ZrSe$_{2}$, freestanding sheet, +1.5% uniaxial strain in its plane, at right angles to a shortest lattice vector by HSE06@PBE → E$_{vac}$ − E$_{CBM}$ 4.69 eV